First-principles data

Compound  Space group  System  Method  Remark  Result
bimolecular gas-phase exchange WO(CH3)F3 + Al(CH3)3 → WO(CH3)2F2 + Al(CH3)2F  -  -  transition-state theory with Eckart tunneling on PW6B95-D3(BJ)//ωB97X-D3(BJ) (ωB97X-V for some structures)  not checked against measurements; overstated, as the saddle lies below the reactants  base-10 logarithm of the limiting high-pressure rate constant k∞ in cm³ molecule⁻¹ s⁻¹ at 100 °C -9.6; base-10 logarithm of the limiting high-pressure rate constant k∞ in cm³ molecule⁻¹ s⁻¹ at 200 °C -10.2; base-10 logarithm of the limiting high-pressure rate constant k∞ in cm³ molecule⁻¹ s⁻¹ at 300 °C -11.0; base-10 logarithm of the limiting high-pressure rate constant k∞ in cm³ molecule⁻¹ s⁻¹ at 400 °C -11.6
gaseous Si2Me6  -  name: hexamethyldisilane  binary-encounter-Bethe (BEB) theory on G0W0 levels//ωB97X-D3(BJ)  this method missed its lab check  maximum total ionisation cross section by electron impact 27.0 Å²
bare Mo(110)  -  band of the in-plane vibration of H bonded to three Mo (the lower in wavenumber of 2 such; one mode per cell) at the reacting site after the step N2H4 → NHNH2* + H* (N2H4 dissociates at a bond to H), 1.1 nm² cell  DFT-PBEsol  not checked against measurements; the product may have lower forms  per-cell infrared absorption intensity for light polarized normal to the surface 0.1 km/mol
TiN  Fm-3m, No. 225  ordered alloy formed by replacing 1 out of every 8 N atoms with F, neutral Ti8N7F cell of symmetry Fm-3m, in tension along [100], other stresses relaxed  DFT (r2SCAN)  not checked against measurements; earlier instabilities weren't tested; the pure host has one before its peak  theoretical tensile strength, taken at the first true-stress peak 26.3 GPa; engineering tensile strain at peak stress 12.5 %; change in ideal tensile strength relative to the pure host -17.3 %
aqueous [VO2(OH)2]⁻ + C6H6O2 ⇌ [VO(C6H4O2)(OH)2(H2O)]⁻  -  ligand, in any protonation state: catecholate  LC-ωPBE-D3(BJ)/SMD//B3LYP-D4 with no outer waters  not checked against measurements, and ωB97M-V/SMD's mean absolute error on binding constants is 9.3 log units  base-10 logarithm of the equilibrium constant at 25 °C -4.5
Co(acac)3 + O → Co(acac)2 + CH3C(O)2CHC(CH3)O, all adsorbed on Co(0001)  -  acac: acetylacetonate  rev-vdW-DF2  this method missed its lab check; the barrier may be far too high, as the path may not begin at the reactant's lowest pose; DFT didn't follow the whole path  ETS − EIS, with the reactants adsorbed separately as the initial state 1.83 eV
the gas-phase reaction Ru(dmpd)2 + Si(NH2)4 → Ru(dmpd)(NH2) + Si(NH2)3(CH(C(CH2)(CH3))2)  -  second reactant: a molecular model of an amino group; surface modeled: silicon nitride; dmpd: 2,4-dimethylpentadienyl  r2SCAN-D4//ωB97X-D3(BJ)  not checked against measurements; the saddle lies below the separated products; another of the model's groups binds in the highest saddle, which may lie too low; a lower saddle may exist  ΔH‡ (298 K, singlet path, vs. separated reactants) 188.3 kJ/mol
aqueous [TiF4(H2O)2]⁰/⁻ redox couple  -  -  PBE0-D3(BJ)/SMD//B3LYP-D4 with 12 explicit outer waters  the method's mean absolute error on like measurements is 0.19 V  standard-state reduction potential referenced to SHE -0.15 V
reaction of adsorbed cyclo[CH(O)CHCH2CH2CHCH] with adsorbed O to adsorbed cyclo[CH(O)CHCHCH2CHCH] and OH on Rh(100)  -  -  r2SCAN+rVV10//rev-vdW-DF2  not checked against measurements  reaction energy with each species adsorbed separately -0.57 eV
siloxane-reconstructed bare α-quartz SiO2(0001) after addition of HCl at 3.5 nm⁻²  -  recoil ejection of H from the surface, kick along the outward normal to the H atom, which has 1 H-O bond to the surface and is outermost, 1.44 nm² cell at 0 K  RPBE on r2SCAN geometries  not checked against measurements  rigid dissociation energy for loss of neutral H (no atoms relaxed) 5.27 eV
C2H5* → C2H4* + H* on Hf/N-terminated HfN(100)  -  -  rev-vdW-DF2  -  C–H distance in the transition state, breaking bond 1.87 Å; modulus of the imaginary harmonic frequency of the transition structure on a rigid slab 493 cm-1; Q_ads^TS (Bader, net) -0.62 e; zero-point vibrational energy correction to the forward reaction barrier -0.14 eV
six-coordinate site of α-AlF3(01-12)  -  reaction Al(C2H5)2* + F* + C2H6(g) → Al(C2H5)3* + HF(g) at a top Al atom (originally bonded to 6 F), 1.92 nm² cell  rev-vdW-DF2//r2SCAN+rVV10  not checked against measurements; a state may be metastable  reaction energy of the ligand uptake step 2.96 eV